First-principles data

perovskite SrZrO3 with 1 Zr replaced by Sc and 1 O by F in a supercell of 8 formula units, most stable configuration found, fully relaxed cell, P1 symmetry / r2SCAN+rVV10 (remark: not checked against measurements) / effective CN of Zr atoms: 6 / maximum displacement of zirconium atoms from their ideal sites: 0.13 Å / mean distance between scandium and its coordinating neighbours: 2.091 Å / minimum bond length around Sc: 2.030 Å / effective CN of Sc atoms: 5.9 / maximum displacement of scandium atoms from their ideal sites: 0.09 Å
polar Pca2₁ orthorhombic ZrO2, polar-phase (011) in-plane lattice, ε∥ = -3%, this phase in its lowest-energy epitaxial orientation / r2SCAN+rVV10 / average effective coordination number of Zr: 6.8 / average bond length lav of Zr: 2.127 Å / average effective coordination number of O: 3.4 / average bond length lav of O: 2.126 Å